Calculated properties

At the r2SCAN meta-GGA level, the Σ19 (32-50)[0001] symmetric tilt grain boundary in hcp Ru (remark: a lower structure may exist) shows a shortest Ru-Ru contact of 2.37 angstrom.